First-principles data

crystal  case  functional  remark  shortest Si–O bond length [angstrom]  Si-O bond length (max) [angstrom]  Si(surface)-F(adsorbate) bond distance [angstrom]
amorphous SiO2 with 4.1 Si-CH3 per nm²  surface Si atom (bonded to 3 O, and to F of the adsorbate; 1.3 Å below the adsorbate-free surface's top heavy atom) beside reacted ClF3 (split into ClF (with no bond to the surface), CH3F (with CH3 from the slab, with no bond to the surface) and F (on Si)), coverage 0.69 per nm²  r2SCAN+rVV10  one small patch, and a learned potential made the glass; other products may be lower  1.62  1.63  1.58